First-principles data

Formula & Case & Functional & Remark & Segregation energy from a substitutional site in bulk Mo (negative if bound) [eV] \\
\hline
As-doped Σ9 (114)[1-10] symmetric tilt grain boundary in bcc Mo & preferred interstitial site, areal solute density 1/0.84 nm⁻² & r2SCAN & this method missed its lab check & -0.95 \\
Mg at the coincidence boundary between Mo (110) and TiN (001) & solute substitution for Mo at a distance of 3.2 Å from the interface plane, one solute per 0.84 nm², 12:10 surface-cell coincidence, 26.2° rotation, strain on TiN -1.9% and -4.1% & r2SCAN & not checked against measurements; an idealized interface, with no sites tried inside the TiN & -0.23 \\